magnesium metavanadate (space group C2/c, No. 15), Cu dopant on a Mg site (Cu_Mg), 1-in-4 replacement
functional: DFT-PBEsol
cell spin magnetic moment: 1 μB
maximum local spin moment: 0.599 μB

ScAuO3 (scandium gold oxide) (space group Cmmm, No. 65), Co dopant on an Au site (Co_Au) (site 2 of 2), 1-in-6 replacement
functional: r2SCAN+rVV10
cell spin magnetic moment: 2 μB
maximum local spin moment: 1.712 μB